First-principles data

Compound	Symmetry	Case	Method	Result
RbMgSbBr6	P312, No. 149	-	r2SCAN+D3(BJ)-ATM	minimum optical phonon frequency ω_min at the Γ point (imaginary modes negative) 23.19 cm⁻¹; relative permittivity εr (electronic contribution, averaged over directions) 3.385; n_avg (long-wavelength limit, mean over directions) 1.840; birefringence (ne − no) -0.186
WO2	Fm-3m, No. 225	-0.5% equibiaxial strain in (001)	r²SCAN	N(E) within ~0.2 eV of EF 1.500 states/eV per atom; Fermi-surface average of vF 1.887 10⁵ m/s; intraband plasma frequency ωp (isotropic average) 4.348 eV; ωp (basal plane) 4.294 eV; unscreened plasma frequency along c 4.454 eV; directionally averaged resistivity–mean free path product 5.679 10⁻¹⁶ Ω m²